First-principles data

Q: What does r2SCAN+rVV10 give for the etch step (*Ge)2(*SiBr)GeBr → (*Ge)2GeBr2 + *Si (Br moving from its neighbour; once the site has reacted with 1 Br2) on bare Si0.5Ge0.5(100), with buckled dimers (p(2×2)) (1.22 nm² supercell) (remark: one random arrangement of the alloy; other bonds change too; the saddle covers only a later part of the step)?
A: The Ge-Br separation at the saddle point (bond formed in the reaction) is 2.44 Å, the silicon-bromine distance in the transition-state geometry, for the bond that breaks is 2.94 Å and the lower bound on the imaginary frequency of the first-order saddle point is 67 cm^-1.